[HISS] V_O–La complex (2 La in place of 2 Hf adjacent to the vacancy) near the HfO2/SiO2 interface (both amorphous), 5.5 Å into the a-HfO2 from interface 1 (remark: one site in one model; a lower structure may be missing; includes a wider rearrangement of the stack; a hybrid's energy for a metal is a doubtful reference; not checked against measurements): passivation reaction energy (negative if exothermic) exchanging atoms with double hcp La and hcp Hf (Fermi level at mid-gap of amorphous HfO2) = 1.49 eV